DFT results

compound, space group, case, method, remark, result
HF-mediated Ge–Si bond scission in the SiGe model cluster GeH(SiH3)F-SiH3 in water, -, "with 3 extra explicit water molecules and 1 M etchant, via an associative route", ωB97M-V/SMD//B3LYP-D4, this method missed its lab check, electronic energy of the reactant complex relative to the isolated reactants -28.7 kJ mol⁻¹; Eel(TS1) − Eel(separated reactants) for Ge–F bond formation with 2 H transfers -15.2 kJ mol⁻¹; electronic energy of INT (adduct) relative to infinitely separated reactants -15.1 kJ mol⁻¹; electronic energy of TS2 (Ge-Si bond cleavage and H transfer) relative to the separated reactants 114.5 kJ mol⁻¹; product complex (PC) electronic energy relative to infinitely separated reactants -54.7 kJ mol⁻¹
a-InGaZnO4, -, "O atom (bonded to 1 In, 2 Ga and 1 Zn; 3.14 Å from the defect) at interstitial H (charge -1; as a hydroxyl; nearest metals Zn at 2.4 Å, Ga at 2.7 Å, In at 2.8 Å, In at 2.9 Å and Zn at 3.3 Å)", HSE06 on r²SCAN geometries, "such values missed their lab check; a learned potential made the glass; metals trap two of the electrons, and in HSE06 such forms are almost never as stable as charge +1; includes a lasting rearrangement of the glass", ¹⁷O NMR quadrupolar coupling parameter C_Q -2.60 MHz
an intermediate of the gas-phase protolysis Pt(MeCp)(CH3)3 + HCOOH → Pt(HCOO)(MeCp)(CH3)2 + CH4, -, "singlet, whose only reacting bonds are the old Pt-C and the new H-C", ωB97X-D3(BJ), -, H-C internuclear distance for the bond formed in going from reactants to products 1.15 Å; hydrogen-carbon bond order from Mayer analysis for the bond that the reaction forms 0.72
surface reaction HCOOH(ads) + Cl(ads) → HCOO(ads) + HCl(ads) on Ni(111), -, -, harmonic transition-state theory on optB88-vdW//rev-vdW-DF2, "the same calculation in rev-vdW-DF2 missed its lab check on barriers; only an estimate, as no saddle converged", "log10 of the forward rate constant in s⁻¹ at 200 °C, per site at unit coverages 3.0; log10 of the forward rate constant in s⁻¹ at 300 °C, per site at unit coverages 4.7; log10 of the forward rate constant in s⁻¹ at 400 °C, per site at unit coverages 5.9; log10(k_rev/s⁻¹) at 300 °C, per site at unit coverages 10.3"
Si2N2O (amorphous), -, "reaction Si-N + HF → Si-F + H-N of one molecule with one Si-N bond, single representative site, d(Si–N) = 1.75 Å, attacked Si coordination: 2 O + 2 N, leaving N coordination: 3 Si, ∠Si–N–Si = 131° and 132° to the breaking bond", r²SCAN on r²SCAN+rVV10 geometries, the same calculation in r2SCAN+rVV10 missed its lab check on reaction energies; a learned potential made the glass, "energy change on reaction, starting from the free gas and the gas-free glass (negative when favoured) 0.06 eV"
gas-phase dissociative ionization e⁻ + YMe3 → YMe2⁺ + CH3 + 2 e⁻, -, -, r²SCAN-D4//ωB97X-D3(BJ), not checked against measurements, thermochemical threshold at 0 K 8.28 eV
"methylated amorphous SiO2 (a model of SiOCH), with 2.8 Si-CH3 and 1.4 OH per nm²", -, "reaction CH3O3S* + H2 → MeSO3H + H* at a full inhibitor layer of methanesulfonic acid (bound by MeSO3H + OH* → CH3SO3* + H2O; 0.7 per nm²), 1.45 nm² cell, gas at 10 Pa", transition-state theory on rev-vdW-DF2//r²SCAN+rVV10, r2SCAN+rVV10 missed its lab check on layers' densities and losses; one patch of a glass that a learned potential made; the slab may have a lower form, "Arrhenius activation energy of the reaction from the adsorbed state at 250 °C 1.75 eV; lg(k/s⁻¹) for the reaction starting from the adsorbed state, 250 °C -7.9; base-10 logarithm of the reverse rate coefficient in s⁻¹ at 250 °C 2.9; Ea for desorption of the gaseous product (Arrhenius, 250 °C) 0.35 eV; log10 of the rate coefficient for desorption of the gaseous product in s⁻¹ at 250 °C 12.8; log10 of the reaction probability per impingement at T = 250 °C -19.9"
gaseous GeCl3(OAc)⁻, -, "doublet, anion of: (acetato)trichlorogermane", ωB97X-D3(BJ), -, shortest central atom–ligand distance d(Ge–Cl) 2.215 Å; maximum centre-to-ligand Ge–Cl distance 2.339 Å; shortest central atom–ligand distance d(Ge–O) 1.868 Å; maximum centre-to-ligand Ge–O distance 2.860 Å; minimum bond angle θ(Cl–Ge–Cl) 100 deg; largest chlorine–germanium–chlorine bond angle 157 deg
3C-CSi, No. 216, "Ni_{Si} defect, defect charge +2, concentration 1e20 cm⁻³, carrier-phonon scattering not included", PBEsol (partly with r²SCAN force constants) + T-matrix and Boltzmann transport, "the same calculation in r2SCAN missed its lab check on dopants that give free carriers; the defect's scattering is probably a little low; from a small supercell, whose images affect the defect strongly", mean phonon-defect scattering rate τ⁻¹ at a frequency of 2 THz 0.32 ns⁻¹; mean phonon-defect scattering rate τ⁻¹ at a frequency of 3 THz 1.9 ns⁻¹; mean phonon-defect scattering rate τ⁻¹ at a frequency of 4 THz 8.3 ns⁻¹; mean phonon-defect scattering rate τ⁻¹ at a frequency of 6 THz 260 ns⁻¹; mean phonon-defect scattering rate τ⁻¹ at a frequency of 8 THz 100 ns⁻¹; mean phonon-defect scattering rate τ⁻¹ at a frequency of 12 THz 110 ns⁻¹
α-quartz GeO2, -, "H_{i} defect, charge 0, spin 1/2, about C1 symmetry, nucleus: O with 2 Ge at 1.74 to 1.76 Å, 3.17 Å from the atom with the most spin", r²SCAN on HSE06 geometries, this charge is never the stable one, quadrupolar coupling constant χ of oxygen-17 -7.47 MHz; atomic spin population (Voronoi partitioning) 0.021 electrons
amorphous Si3N4 with 4.3 NH2 and 4.3 NH per 100 Å² of surface, -, "tricarbonyl(trimethylenemethane)ruthenium adsorbed on a full inhibitor layer of butanoic acid (bound by nPrCOOH + NH2* → C4H7O2* + NH3; 4.3 per nm²), less one molecule per cell,, supercell area of 1.16 nm²", transition-state theory on rev-vdW-DF2//r²SCAN+rVV10, not checked against measurements; one patch of a glass that a learned potential made; the slab has a lower form; with estimated vibrations, decadic logarithm of the molecular desorption rate constant in s⁻¹ at 150 °C 12.4
hydrogen-terminated Si(111) surface, -, "reaction SiHCl(g) + H* → SiH2Cl* (insertion in a surface bond) at a surface Si atom, simulation cell of area 1.15 nm²", r²SCAN+rVV10, -, Si-Si distance at the transition state (a bond that the reaction forms) 2.39 Å; saddle-point distance R(Si···H) of the bond formed in the reaction 1.68 Å; saddle-point distance R(Si···H) of the bond broken in the reaction 1.72 Å
gaseous Ir(MeCp)(CO), -, name: carbonyl(methylcyclopentadienyl)iridium, ωB97M-V//ωB97X-D3(BJ), a ground state's spin is unsure, energy change on structural relaxation of the cation after vertical ionization -0.34 eV; energy change on structural relaxation of the anion after vertical electron attachment -0.25 eV
clean Mo(110), -, "MoO2Cl2 adsorbed on a full inhibitor layer of methanethiol (bound by MeSH → CH3S* + ½ H2; 7.8 per nm²), supercell area of 1.54 nm²", transition-state theory on optB88-vdW//r²SCAN+rVV10, "not checked against measurements; the adsorbed precursor is ionized, so this holds only at about one per cell; with estimated vibrations", Arrhenius desorption activation energy of the intact molecule at 400 °C 1.00 eV; decadic logarithm of the molecular desorption rate constant in s⁻¹ at 250 °C 6.7; decadic logarithm of the molecular desorption rate constant in s⁻¹ at 400 °C 8.9; decadic logarithm of the molecular desorption rate constant in s⁻¹ at 550 °C 10.3
Ru, P63/mmc, interstitial C at the I1 stacking fault on (0001), DFT (r2SCAN), not checked against measurements, "defect–fault interaction energy at the energetically preferred fault site, negative if attractive -0.901 eV"
a Si dangling bond (backed by three N) near the interface of Si3N4 on the polar faces of GaN, -, "1.0 Å into the amorphous Si3N4 from interface 2, the N face, (000-1), of GaN against Si3N4, total charge 0, reaction: Si• + H2 → Si-H + H", LC-ωPBE + transition-state theory with a kT/h prefactor, one path at one site in one model; the products have a lower arrangement; not checked against measurements, common logarithm of the zero-point-corrected back-reaction rate in s⁻¹ at 125 °C 10.9; common logarithm of the zero-point-corrected back-reaction rate in s⁻¹ at 400 °C 11.9
OH-terminated amorphous HfO2 (6.7 OH nm⁻²), -, "reaction C4H12NSi* + H2 → C4H13NSi + H* at a full inhibitor layer of bis(dimethylamino)dimethylsilane (bound by SiMe2(NMe2)2 + H* → SiC4H12N* + C2H7N; 1.7 per nm²), 1.19 nm² surface unit cell, gas-phase pressure of 10 Pa", transition-state theory on rev-vdW-DF2//r²SCAN+rVV10, "r2SCAN+rVV10 missed its lab check on layers' densities and losses; from a constrained structure, not a true saddle; one patch of a glass that a learned potential made; with estimated vibrations", "log10(r_net / s⁻¹) per site at 150 °C, competing reactions neglected -28.9; log10(r_net / s⁻¹) per site at 250 °C, competing reactions neglected -23.1; log10(r_net / s⁻¹) per site at 350 °C, competing reactions neglected -19.1; log10(r_net / s⁻¹) per site at 450 °C, competing reactions neglected -16.2"
AsGa, -, "Si_{Ga} defect, defect charge +1, concentration 1e20 cm⁻³, carrier-phonon scattering not included", r²SCAN + T-matrix and Boltzmann transport, this method missed its lab check on dopants that give free carriers, lattice thermal conductivity at 300 K with defect scattering from the mass difference only 37.6 W/(m·K)
reaction Ti(N(CH3)2)2* → Ti(N(CH3)2)* + N(CH3)2* on Si-terminated TiSi(210) (axes b < c < a), -, -, r²SCAN+rVV10//rev-vdW-DF2, this method puts whole depositions too far uphill, ΔE of reaction with adsorbates at infinite separation 0.99 eV
perovskite SrHfO3 with 2 Y for Sr and 1 Sr vacancy in 8 formula units, -, "lowest arrangement found, stress-free, space group Pm, pseudocubic axes a ≤ b ≤ c, single domain at 0 K and fixed strain", r²SCAN+rVV10 with PBEsol's Born charges and ε∞, not checked against measurements, "large-signal εr (E ∥ a, ±1 MV/cm) 26.2; induced polarization along the a axis at 1 MV/cm for the stiffer field polarity 2.22 μC cm⁻²; dielectric energy density under 1 MV/cm applied in the less polarizable sense along a 1.11 J/cm³; polarization change ΔP along a under 1 MV/cm applied in the dielectrically softer sense 2.24 μC cm⁻²; energy-storage density W at E = 1 MV/cm (E ∥ a, softer sense) 1.11 J/cm³"
Al2O3 (amorphous), -, "reaction Al-O + H2S → Al-SH + H-O of one molecule with one Al-O bond, single representative site, initially r(Al–O) = 1.82 Å, 5 O on the attacked Al, 3 Al on the leaving O, angles to the bond 118°/132°, final state (FS)", r²SCAN+rVV10, a learned potential made the glass; other bonds change too; the attacked bond doesn't fully break, partial charge of the attacked aluminum from Bader analysis 2.50 e; Bader charge of the leaving oxygen -1.52 e; QTAIM charge of the molecule's S atom -1.13 e; Bader charge on the transferred H atom 0.64 e
gaseous MoSF3, -, name: trifluorosulfidomolybdenum, ωB97M-V//ωB97X-D3(BJ), not checked against measurements, vertical IP 9.07 eV; IP_ad 8.66 eV; electron affinity (vertical) 2.11 eV; adiabatic electron affinity 2.70 eV; vertical photodetachment energy of the anion 3.20 eV
additional copper atom in the amorphous GeSe2 matrix, -, "charge state +1, averaged over cells", DFT (r2SCAN), not checked against measurements; a learned potential made the glass; the guest binds to a flaw of the glass in some cells, energy barrier to migrate 10 Å from the most stable site 0.88 eV
gas-phase reaction Si(OCH3)3(CH2CH2CH3) + B(OH)(OSiH3)2 → Si(OCH3)2(CH2CH2CH3)(OB(OSiH3)2) + CH3OH, -, second reactant: a molecular model of boron's hydroxyl; surface modeled: silica, PBE0-D3(BJ)//ωB97X-D3(BJ), not checked against measurements, enthalpy barrier at 298 K with respect to the free reactants on the singlet potential energy surface 78.9 kJ mol⁻¹
amorphous indium-zinc oxide (1:5 In:Zn), -, "In atom (neighbours O at 2.13, 2.14, 2.15, 2.16 and 2.18 Å; nearest metal Zn at 2.92 Å; 4.47 Å from the defect) at interstitial H (charge 0; as H on metal; nearest metals Zn at 1.8 Å, In at 2.0 Å, Zn at 2.8 Å, Zn at 2.9 Å and Zn at 3.0 Å)", LAK on r²SCAN geometries, a learned potential made the glass; the structure isn't a minimum in HSE06; this form is never the stable one in HSE06, s contribution to the local spin moment in the PAW sphere -0.001 electrons; p-electron spin moment of the atom within its PAW sphere 0.000 electrons; l = 2 spin population in the atom's PAW augmentation sphere 0.001 electrons
gas-phase electron-impact dissociative ionization e + TiCl3(OH) → TiCl2(OH)⁺ + Cl + 2e, -, -, CCSD(T)//ωB97X-D3(BJ), not checked against measurements; some of this molecule's thresholds have a large triples correction, thermochemical threshold at 0 K 12.43 eV
HF-mediated Ga–P bond scission in the GaP model cluster Ga(OH)2(H2O)-PH2 in water, -, "microsolvated by 4 extra waters, 1 mol/L etchant, metal binds the entering ligand first", ωB97M-V/SMD//B3LYP-D4, "this method missed its lab check; the metal has fewer neighbors than in many solids, so may react far more easily than its film; the metal may hold too few waters; ωB97M-V's barriers on metals are below measured ones", "gas-phase electronic contribution to the activation free energy at 25 °C 112.6 kJ mol⁻¹; ΔΔG‡_solv (continuum model, 25 °C) -25.6 kJ mol⁻¹; ZPE contribution to ΔG‡ at 25 °C -15.4 kJ mol⁻¹; ΔH_therm contribution to ΔG‡(25 °C) -1.5 kJ mol⁻¹; entropy term (-TΔS) of the free energy barrier at 25 °C 3.2 kJ mol⁻¹"
freestanding anatase (I41/amd) TiO2 (001) slab with 8 cation layers, -, clean slab, LDA on r²SCAN+rVV10 geometries, not checked against measurements; these methods wrongly put other TiO2 phases below rutile, "relative energy with respect to the bulk rutile phase (P42/mnm) 259.3 meV per cation; E_rel of the parent bulk (ref. bulk rutile, P42/mnm) -35.8 meV per cation"